First-principles data

At the GGA-PBEsol level, Hf$_{3}$ZrC$_{2}$N$_{2}$ in No. 139 (under biaxial strain of -2.25% in the (001) plane, other dimensions fixed) shows a density of electronic states g(E) within roughly 0.2 eV on either side of the Fermi level of 0.213 states/eV per atom, an energy difference ΔE with respect to the unstrained lattice of 28.62 meV per atom and an average in-plane stress (σ$_{xx}$ + σ$_{yy}$)/2 (tensile > 0) of -18.04 GPa.
At the r2SCAN+D4 level, InGaTe$_{3}$ in No. 12 (remark: doubtful) shows a density of electronic states g(E) within roughly 0.2 eV on either side of the Fermi level of 0.123 states/eV per atom.
According to DFT-LDA, FeCoNi$_{2}$ in No. 25 (-1% uniaxial deformation along [001]) has a density of electronic states g(E) within roughly 0.2 eV on either side of the Fermi level of 1.101 states/eV per atom, a ⟨v$_{F}$⟩ of 2.504 10⁵ m/s, a spin polarization near the Fermi level of -64.53 %, a highest spin moment of any atom of 2.555 Bohr magnetons, an energy difference ΔE with respect to the unstrained lattice of 0.936 meV per atom and a uniaxial stress (tension positive) of -2.860 GPa.
At the SCAN level, CoFeN$_{2}$ in No. 115 (under biaxial strain of +0.8% in the (001) plane) shows a density of electronic states g(E) within roughly 0.2 eV on either side of the Fermi level of 0.615 states/eV per atom and a ⟨v$_{F}$⟩ of 3.247 10⁵ m/s.
According to r²SCAN, Bi$_{2}$RuFeO$_{6}$ in No. 146 (under biaxial strain of +3% in the (0001) plane) has a density of electronic states g(E) within roughly 0.2 eV on either side of the Fermi level of 0.589 states/eV per atom, a spin polarization near the Fermi level of 1.30 % and a highest spin moment of any atom of 3.927 Bohr magnetons.
At the rSCAN level, CoSnS$_{3}$ in No. 161 (spin polarisation off) shows a density of electronic states g(E) within roughly 0.2 eV on either side of the Fermi level of 0.538 states/eV per atom.
At the LDA (VWN) level, ZrNiSi$_{2}$ in No. 31 shows a density of electronic states g(E) within roughly 0.2 eV on either side of the Fermi level of 0.293 states/eV per atom.
At the rSCAN level, Re2SSe2Te in P3m1 shows a density of electronic states g(E) within roughly 0.2 eV on either side of the Fermi level of 0.811 states/eV per atom.
At the WC level, PbSrHfNbO$_{6}$ in No. 216 shows a density of electronic states g(E) within roughly 0.2 eV on either side of the Fermi level of 0.333 states/eV per atom.
According to rev-vdW-DF2, Hf$_{6}$NiSb$_{2}$ in No. 189 has a density of electronic states g(E) within roughly 0.2 eV on either side of the Fermi level of 0.592 states/eV per atom.
According to BLYP, Ti$_{2}$RhAl in No. 123 has a density of electronic states g(E) within roughly 0.2 eV on either side of the Fermi level of 1.093 states/eV per atom and a ⟨v$_{F}$⟩ of 3.292 10⁵ m/s.
At the DFT-LDA level, AuInO$_{2}$ in No. 194 (-1.2% uniaxial deformation along [11-20]) (remark: doubtful) shows a density of electronic states g(E) within roughly 0.2 eV on either side of the Fermi level of 0.065 states/eV per atom.
According to GGA-PBEsol, SnPbGe$_{2}$ in No. 160 (+1% strain along [0001], no Poisson relaxation) has a density of electronic states g(E) within roughly 0.2 eV on either side of the Fermi level of 0.140 states/eV per atom.
At the DFT-LDA level, GaB2N2As in P3m1 (at 2.5 GPa) shows a density of electronic states g(E) within roughly 0.2 eV on either side of the Fermi level of 0.038 states/eV per atom.
According to GGA-PBE, scandium iron sulfide (ScFeS₃) in Pm3̄m has a density of electronic states g(E) within roughly 0.2 eV on either side of the Fermi level of 0.908 states/eV per atom, a spin polarization near the Fermi level of -68.31 % and a highest spin moment of any atom of 2.189 Bohr magnetons.
According to r²SCAN, fluorite-type NbH2 in Fm-3m has a density of electronic states g(E) within roughly 0.2 eV on either side of the Fermi level of 0.320 states/eV per atom and a ⟨v$_{F}$⟩ of 5.639 10⁵ m/s.
At the r²SCAN level, PtNi5Si3 in Amm2 (+2.4% biaxial strain in the (001) plane) (remark: doubtful: it relaxed to a cell whose proportions differ from the given one's by over 8%) shows a density of electronic states g(E) within roughly 0.2 eV on either side of the Fermi level of 0.233 states/eV per atom, an energy difference ΔE with respect to the unstrained lattice of 9.477 meV per atom and an average in-plane stress (σ$_{xx}$ + σ$_{yy}$)/2 (tensile > 0) of 5.358 GPa.
At the DFT-LDA level, Pt2Pd2GeNi in Pmmm shows a density of electronic states g(E) within roughly 0.2 eV on either side of the Fermi level of 0.950 states/eV per atom, a spin polarization near the Fermi level of -30.91 % and a highest spin moment of any atom of 0.484 Bohr magnetons.
At the WC level, Fe$_{2}$O$_{3}$ in No. 167 (under biaxial strain of -4.5% in the (0001) plane) shows a density of electronic states g(E) within roughly 0.2 eV on either side of the Fermi level of 0.706 states/eV per atom, a spin polarization near the Fermi level of -98.71 % and a highest spin moment of any atom of 0.897 Bohr magnetons. When unstrained Fe2O3 (α, corundum, R-3c) is measured, the ordered moment is 5 μB (for Fe).
According to GGA-PBE, Co2AgAl3 in Cm has a density of electronic states g(E) within roughly 0.2 eV on either side of the Fermi level of 0.544 states/eV per atom.
At the GGA-PBE level, WC-type NbN (under biaxial strain of -2.4% in the (10-10) plane) shows a density of electronic states g(E) within roughly 0.2 eV on either side of the Fermi level of 0.120 states/eV per atom, an energy difference ΔE with respect to the unstrained lattice of 29.54 meV per atom and an average in-plane stress (σ$_{xx}$ + σ$_{yy}$)/2 (tensile > 0) of -18.54 GPa.
According to PW91, TiVCN in No. 160 has a density of electronic states g(E) within roughly 0.2 eV on either side of the Fermi level of 0.440 states/eV per atom and a ⟨v$_{F}$⟩ of 4.097 10⁵ m/s.
At the GGA-PBEsol level, CuO in No. 131 (under biaxial strain of -0.75% in the (001) plane) shows a density of electronic states g(E) within roughly 0.2 eV on either side of the Fermi level of 0.568 states/eV per atom and a ⟨v$_{F}$⟩ of 2.915 10⁵ m/s.
According to GGA-PBE, TaNb$_{2}$C$_{3}$ in No. 71 (under biaxial strain of -1% in the (001) plane) has a density of electronic states g(E) within roughly 0.2 eV on either side of the Fermi level of 0.319 states/eV per atom.
According to DFT-LDA, NbC in No. 225 (lattice fixed to that of HfC) has a density of electronic states g(E) within roughly 0.2 eV on either side of the Fermi level of 0.426 states/eV per atom and a ⟨v$_{F}$⟩ of 7.229 10⁵ m/s.
According to GGA-PBEsol, 3R-CaSi2 in R-3m (started as R-3m (form 1)) has a density of electronic states g(E) within roughly 0.2 eV on either side of the Fermi level of 0.249 states/eV per atom, a ⟨v$_{F}$⟩ of 4.072 10⁵ m/s, a Drude plasma energy ħω_p averaged over directions of 2.423 eV, an unscreened plasma frequency along c of 2.911 eV, a product of resistivity and electron mean free path, averaged over directions of 37.72 10⁻¹⁶ Ω m² and a (ρλ)_ab of 39.22 10⁻¹⁶ Ω m².
At the r²SCAN level, CoCuSi$_{2}$ in No. 26 shows a density of electronic states g(E) within roughly 0.2 eV on either side of the Fermi level of 0.276 states/eV per atom.
According to GGA-PBEsol, Ag2CoAl in P3m1 (at 2.5 GPa) has a density of electronic states g(E) within roughly 0.2 eV on either side of the Fermi level of 0.627 states/eV per atom, a ⟨v$_{F}$⟩ of 3.978 10⁵ m/s, a spin polarization near the Fermi level of -35.68 % and a highest spin moment of any atom of 1.094 Bohr magnetons.
At the GGA-PBE level, cubic BaPbO$_{3}$ (remark: doubtful) shows a density of electronic states g(E) within roughly 0.2 eV on either side of the Fermi level of 0.154 states/eV per atom.
At the GGA-PBE level, cubic perovskite SrNbO$_{3}$ (-3% strain along [001], no Poisson relaxation) shows a density of electronic states g(E) within roughly 0.2 eV on either side of the Fermi level of 0.224 states/eV per atom.
According to PBE+D3(BJ), ZnSiN$_{2}$ in No. 187 has a density of electronic states g(E) within roughly 0.2 eV on either side of the Fermi level of 0.273 states/eV per atom and a ⟨v$_{F}$⟩ of 5.099 10⁵ m/s.
At the DFT-LDA level, Mg6AlSn in P-6m2 shows a density of electronic states g(E) within roughly 0.2 eV on either side of the Fermi level of 0.353 states/eV per atom.